We ran r²SCAN+rVV10 on monoclinic C<sub>5</sub>H<sub>10</sub>ClN<sub>3</sub> (space group P2<sub>1</sub>/c, monoclinic) and found that its calculated minimum direct band gap is 5.06 eV. When orthorhombic K<sub>2</sub>Zr<sub>2</sub>O<sub>5</sub> (space group Pnna, orthorhombic) is calculated with DFT-r2SCAN, the electron DOS effective mass is 2.6 m0, the conduction-band effective DOS at 300 K is 1.1e+20 cm⁻³, the energy of the next conduction band above the lowest one is 0.00 eV, the hole mass is 29 m0, the density-of-states mass m<sub>d</sub>* for holes is 28 m0 and the valence band effective density of states N<sub>v</sub> at 300 K is 3.8e+21 cm⁻³. When monoclinic CaPt<sub>2</sub>Al<sub>3</sub> (space group C2/m, monoclinic) is calculated with DFT-r2SCAN, the ratio of absorption cross-section to particle volume for a small sphere suspended in water at wavelengths of 400 to 700 nm is 29 μm²/μm³ and the ratio of absorption cross-section to particle volume for a small sphere suspended in water at wavelengths of 700 to 1350 nm is 4.0 μm²/μm³. We ran DFT-r2SCAN on hexagonal Hf<sub>3</sub>Zr<sub>3</sub>AlSb<sub>2</sub> (space group P-62m, hexagonal) and found that its g(E<sub>F</sub>) is 0.27 per eV per atom. When orthorhombic Zn<sub>2</sub>Ga<sub>8</sub>Sn (space group Cmmm, orthorhombic) is calculated with DFT-r2SCAN, the width of the photon-energy range with hyperbolic dispersion is 0.00 eV and the absorptive part ε<sub>2</sub> of the interband dielectric function averaged from 800 to 2500 nm is 85. When monoclinic Co<sub>2</sub>NiPd<sub>6</sub> (space group C2/m, monoclinic) is calculated with DFT-r2SCAN, the 3d-projected electron count per Co site in the occupied bands is 7.5, the occupied Co 3d band center relative to the Fermi level is -2.98 eV, the 3d-projected electron count per Ni site in the occupied bands is 8.7, the occupied Ni 3d band center relative to the Fermi level is -2.16 eV, the 4d-projected electron count per Pd site in the occupied bands is 9.3 and the occupied Pd 4d band center relative to the Fermi level is -2.96 eV. We ran DFT-r2SCAN on orthorhombic Sr<sub>5</sub>Ag<sub>2</sub>Ga<sub>2</sub> (space group Cmce, orthorhombic) and found that its 4d-projected electron count per Ag site in the occupied bands is 9.9, its occupied Ag 4d band center relative to the Fermi level is -5.03 eV, its 4s-projected electron count per Ga site in the occupied bands is 1.5, its occupied Ga 4s band center relative to the Fermi level is -5.76 eV, its 4p-projected electron count per Ga site in the occupied bands is 3.1 and its occupied Ga 4p band center relative to the Fermi level is -1.16 eV. We ran r²SCAN+rVV10 on monoclinic Y<sub>4</sub>PTeSe<sub>2</sub> (space group P2/m, monoclinic) and found that its Y 4d projected DOS at the Fermi level (states/eV per Y atom) is 0.61, its P 3p projected DOS at the Fermi level (states/eV per P atom) is 0.053, its Te 5s projected DOS at the Fermi level (states/eV per Te atom) is 0.004, its Te 5p projected DOS at the Fermi level (states/eV per Te atom) is 0.067 and its Se 4p projected DOS at the Fermi level (states/eV per Se atom) is 0.068.